Computed values

Formula  Space group  Theory  Remark  Bulk over shear modulus  Longitudinal sound speed [km/s]  Transverse sound speed [km/s]  Mean sound speed [km/s]  Debye temperature [K]  Minimum lattice thermal conductivity [W/(m K)]
ZrNb5C6  C2/m  r²SCAN  metallic, and in good metals electrons carry most of the heat  1.44  8.72  5.24  5.79  764  2.1